According to HSE06@PBE, the (010) facet of diaspore (AlHO₂) (5.7 Å film) has an E_vac − E_VBM of 8.55 eV.